DFT results

At the r2SCAN level, tetragonal SnIn₁₅Mg₄ (P4/mmm, tetragonal) shows an imaginary dielectric function ε2 (interband only) at 3 eV of 4.4 and an imaginary dielectric function ε2 (interband only) at 5 eV of 0.92.
At the r2SCAN level, rock salt YSe (Fm3̄m, cubic) shows an imaginary dielectric function ε2 (interband only) at 3 eV of 1.1 and an imaginary dielectric function ε2 (interband only) at 5 eV of 5.6.
According to r2SCAN, orthorhombic LaGe₃ (Cmcm, orthorhombic) has an imaginary dielectric function ε2 (interband only) at 0.5 eV of 54, an imaginary dielectric function ε2 (interband only) at 0.75 eV of 45, an imaginary dielectric function ε2 (interband only) at 1 eV of 41, an imaginary dielectric function ε2 (interband only) at 1.25 eV of 24, an imaginary dielectric function ε2 (interband only) at 1.5 eV of 19 and an imaginary dielectric function ε2 (interband only) at 2 eV of 13.
At the r2SCAN level, orthorhombic CuCa₂ (Pnma, orthorhombic) shows an imaginary dielectric function ε2 (interband only) at 0.5 eV of 76, an imaginary dielectric function ε2 (interband only) at 0.75 eV of 43, an imaginary dielectric function ε2 (interband only) at 1 eV of 34, an imaginary dielectric function ε2 (interband only) at 1.25 eV of 26, an imaginary dielectric function ε2 (interband only) at 1.5 eV of 18 and an imaginary dielectric function ε2 (interband only) at 2 eV of 7.5.
According to r2SCAN, orthorhombic In₂MgBaGe (Imm2, orthorhombic) has an imaginary dielectric function ε2 (interband only) at 3 eV of 17 and an imaginary dielectric function ε2 (interband only) at 5 eV of 4.8.
At the r²SCAN+rVV10 level, rhombohedral EuTlS₂ (R3̄m, rhombohedral) shows an imaginary dielectric function ε2 (interband only) at 3 eV of 0.66 and an imaginary dielectric function ε2 (interband only) at 5 eV of 13.
According to r2SCAN, tetragonal Au₂Y₃ (P4/mbm, tetragonal) has an imaginary dielectric function ε2 (interband only) at 3 eV of 4.5 and an imaginary dielectric function ε2 (interband only) at 5 eV of 6.4.
At the r2SCAN level, cubic SnPt₄La (F4̄3m, cubic) shows an imaginary dielectric function ε2 (interband only) at 0.5 eV of 53, an imaginary dielectric function ε2 (interband only) at 0.75 eV of 55, an imaginary dielectric function ε2 (interband only) at 1 eV of 45, an imaginary dielectric function ε2 (interband only) at 1.25 eV of 33, an imaginary dielectric function ε2 (interband only) at 1.5 eV of 26 and an imaginary dielectric function ε2 (interband only) at 2 eV of 28.
At the r2SCAN level, orthorhombic Au₂CuSc (Pmmn, orthorhombic) shows an imaginary dielectric function ε2 (interband only) at 3 eV of 10 and an imaginary dielectric function ε2 (interband only) at 5 eV of 8.7.
At the r²SCAN+rVV10 level, hexagonal Bi₄SnIn₆ (P6̄m2, hexagonal) shows an imaginary dielectric function ε2 (interband only) at 0.5 eV of 244, an imaginary dielectric function ε2 (interband only) at 0.75 eV of 137, an imaginary dielectric function ε2 (interband only) at 1 eV of 95, an imaginary dielectric function ε2 (interband only) at 1.25 eV of 61, an imaginary dielectric function ε2 (interband only) at 1.5 eV of 41 and an imaginary dielectric function ε2 (interband only) at 2 eV of 26.
At the r2SCAN level, tetragonal BiHf₂Sb (P4mm, tetragonal) shows an imaginary dielectric function ε2 (interband only) at 0.5 eV of 21, an imaginary dielectric function ε2 (interband only) at 0.75 eV of 7.0, an imaginary dielectric function ε2 (interband only) at 1 eV of 18, an imaginary dielectric function ε2 (interband only) at 1.25 eV of 18, an imaginary dielectric function ε2 (interband only) at 1.5 eV of 14 and an imaginary dielectric function ε2 (interband only) at 2 eV of 17.
According to r2SCAN, tetragonal Ga₄AuNi₃La₂ (P4̄m2, tetragonal) has an imaginary dielectric function ε2 (interband only) at 3 eV of 10 and an imaginary dielectric function ε2 (interband only) at 5 eV of 6.9.
At the r2SCAN level, orthorhombic In₈Pd₂Ni₃ (Cmmm, orthorhombic) shows an imaginary dielectric function ε2 (interband only) at 0.5 eV of 92, an imaginary dielectric function ε2 (interband only) at 0.75 eV of 35, an imaginary dielectric function ε2 (interband only) at 1 eV of 19, an imaginary dielectric function ε2 (interband only) at 1.25 eV of 13, an imaginary dielectric function ε2 (interband only) at 1.5 eV of 9.6 and an imaginary dielectric function ε2 (interband only) at 2 eV of 12.
At the r2SCAN level, hexagonal SnRh₂Sr (P6₃/mmc, hexagonal) shows an imaginary dielectric function ε2 (interband only) at 0.5 eV of 25, an imaginary dielectric function ε2 (interband only) at 0.75 eV of 63, an imaginary dielectric function ε2 (interband only) at 1 eV of 42, an imaginary dielectric function ε2 (interband only) at 1.25 eV of 24, an imaginary dielectric function ε2 (interband only) at 1.5 eV of 16 and an imaginary dielectric function ε2 (interband only) at 2 eV of 10.
According to r2SCAN, Cu2AuGe4 (C2/m) has an imaginary dielectric function ε2 (interband only) at 0.5 eV of 72, an imaginary dielectric function ε2 (interband only) at 0.75 eV of 53, an imaginary dielectric function ε2 (interband only) at 1 eV of 47, an imaginary dielectric function ε2 (interband only) at 1.25 eV of 43, an imaginary dielectric function ε2 (interband only) at 1.5 eV of 32 and an imaginary dielectric function ε2 (interband only) at 2 eV of 27.
According to r2SCAN, orthorhombic CuCoSc (Imma, orthorhombic) has an imaginary dielectric function ε2 (interband only) at 0.5 eV of 74, an imaginary dielectric function ε2 (interband only) at 0.75 eV of 48, an imaginary dielectric function ε2 (interband only) at 1 eV of 39, an imaginary dielectric function ε2 (interband only) at 1.25 eV of 31, an imaginary dielectric function ε2 (interband only) at 1.5 eV of 30 and an imaginary dielectric function ε2 (interband only) at 2 eV of 22.
According to r2SCAN, monoclinic In₃ZnBa₂ (Cm, monoclinic) has an imaginary dielectric function ε2 (interband only) at 3 eV of 15 and an imaginary dielectric function ε2 (interband only) at 5 eV of 4.0.
According to r2SCAN, monoclinic Co₂Sc₂Si₂C (C2/m, monoclinic) has an imaginary dielectric function ε2 (interband only) at 0.5 eV of 56, an imaginary dielectric function ε2 (interband only) at 0.75 eV of 46, an imaginary dielectric function ε2 (interband only) at 1 eV of 32, an imaginary dielectric function ε2 (interband only) at 1.25 eV of 23, an imaginary dielectric function ε2 (interband only) at 1.5 eV of 17 and an imaginary dielectric function ε2 (interband only) at 2 eV of 15.
According to r2SCAN, monoclinic Mo₂BaH₈ (Cm, monoclinic) has an imaginary dielectric function ε2 (interband only) at 0.5 eV of 2.4, an imaginary dielectric function ε2 (interband only) at 0.75 eV of 6.3, an imaginary dielectric function ε2 (interband only) at 1 eV of 10, an imaginary dielectric function ε2 (interband only) at 1.25 eV of 14, an imaginary dielectric function ε2 (interband only) at 1.5 eV of 17 and an imaginary dielectric function ε2 (interband only) at 2 eV of 7.4.
According to r2SCAN, RhAg2Zn5 (I4/mmm) has an imaginary dielectric function ε2 (interband only) at 0.5 eV of 44, an imaginary dielectric function ε2 (interband only) at 0.75 eV of 41, an imaginary dielectric function ε2 (interband only) at 1 eV of 29, an imaginary dielectric function ε2 (interband only) at 1.25 eV of 20, an imaginary dielectric function ε2 (interband only) at 1.5 eV of 20 and an imaginary dielectric function ε2 (interband only) at 2 eV of 13.
According to r2SCAN, Ac2H5 (I41/amd) has an imaginary dielectric function ε2 (interband only) at 0.5 eV of 14, an imaginary dielectric function ε2 (interband only) at 0.75 eV of 1.5, an imaginary dielectric function ε2 (interband only) at 1 eV of 0.83, an imaginary dielectric function ε2 (interband only) at 1.25 eV of 2.6, an imaginary dielectric function ε2 (interband only) at 1.5 eV of 4.3 and an imaginary dielectric function ε2 (interband only) at 2 eV of 6.2.
At the r2SCAN level, AuZn2Sn (Cm) shows an imaginary dielectric function ε2 (interband only) at 0.5 eV of 53, an imaginary dielectric function ε2 (interband only) at 0.75 eV of 65, an imaginary dielectric function ε2 (interband only) at 1 eV of 51, an imaginary dielectric function ε2 (interband only) at 1.25 eV of 44, an imaginary dielectric function ε2 (interband only) at 1.5 eV of 31 and an imaginary dielectric function ε2 (interband only) at 2 eV of 23.
At the r2SCAN level, D019 Co₃Mo shows an imaginary dielectric function ε2 (interband only) at 0.5 eV of 54, an imaginary dielectric function ε2 (interband only) at 0.75 eV of 62, an imaginary dielectric function ε2 (interband only) at 1 eV of 67, an imaginary dielectric function ε2 (interband only) at 1.25 eV of 60, an imaginary dielectric function ε2 (interband only) at 1.5 eV of 61 and an imaginary dielectric function ε2 (interband only) at 2 eV of 48.
At the r2SCAN level, Nb6CoAl (Pm-3) shows an imaginary dielectric function ε2 (interband only) at 0.5 eV of 109, an imaginary dielectric function ε2 (interband only) at 0.75 eV of 79, an imaginary dielectric function ε2 (interband only) at 1 eV of 71, an imaginary dielectric function ε2 (interband only) at 1.25 eV of 59, an imaginary dielectric function ε2 (interband only) at 1.5 eV of 48 and an imaginary dielectric function ε2 (interband only) at 2 eV of 31.
At the r2SCAN level, tetragonal RhNi₂Nb₂ (P4/mbm, tetragonal) shows an imaginary dielectric function ε2 (interband only) at 0.5 eV of 48, an imaginary dielectric function ε2 (interband only) at 0.75 eV of 47, an imaginary dielectric function ε2 (interband only) at 1 eV of 43, an imaginary dielectric function ε2 (interband only) at 1.25 eV of 33, an imaginary dielectric function ε2 (interband only) at 1.5 eV of 29 and an imaginary dielectric function ε2 (interband only) at 2 eV of 24.
At the r2SCAN level, trigonal Pd₂SbTe₃ (P3̄m1, trigonal) shows an imaginary dielectric function ε2 (interband only) at 0.5 eV of 115, an imaginary dielectric function ε2 (interband only) at 0.75 eV of 68, an imaginary dielectric function ε2 (interband only) at 1 eV of 53, an imaginary dielectric function ε2 (interband only) at 1.25 eV of 37, an imaginary dielectric function ε2 (interband only) at 1.5 eV of 29 and an imaginary dielectric function ε2 (interband only) at 2 eV of 20.
According to r²SCAN+rVV10, trigonal Mo₃Te₂S₄ (P3m1, trigonal) has an imaginary dielectric function ε2 (interband only) at 3 eV of 13 and an imaginary dielectric function ε2 (interband only) at 5 eV of 12.
According to r2SCAN, tetragonal SnPd₇Si₂ (I4/mmm, tetragonal) has an imaginary dielectric function ε2 (interband only) at 3 eV of 10 and an imaginary dielectric function ε2 (interband only) at 5 eV of 6.6.
According to r2SCAN, tetragonal Ta₄BaO₆ (P4/mmm, tetragonal) has an imaginary dielectric function ε2 (interband only) at 0.5 eV of 3.4, an imaginary dielectric function ε2 (interband only) at 0.75 eV of 5.0, an imaginary dielectric function ε2 (interband only) at 1 eV of 2.9, an imaginary dielectric function ε2 (interband only) at 1.25 eV of 4.9, an imaginary dielectric function ε2 (interband only) at 1.5 eV of 7.7 and an imaginary dielectric function ε2 (interband only) at 2 eV of 9.2.
At the r2SCAN level, Y8GeAs4S3 (R-3m) shows an imaginary dielectric function ε2 (interband only) at 3 eV of 8.1 and an imaginary dielectric function ε2 (interband only) at 5 eV of 8.2.
According to r2SCAN, tetragonal GaAu₄Mg₅ (P4/mmm, tetragonal) has an imaginary dielectric function ε2 (interband only) at 0.5 eV of 72, an imaginary dielectric function ε2 (interband only) at 0.75 eV of 35, an imaginary dielectric function ε2 (interband only) at 1 eV of 50, an imaginary dielectric function ε2 (interband only) at 1.25 eV of 29, an imaginary dielectric function ε2 (interband only) at 1.5 eV of 27 and an imaginary dielectric function ε2 (interband only) at 2 eV of 10.
At the r2SCAN level, tetragonal AgPd₃Sr₂Sb₄ (P4̄m2, tetragonal) shows an imaginary dielectric function ε2 (interband only) at 3 eV of 9.3 and an imaginary dielectric function ε2 (interband only) at 5 eV of 7.5.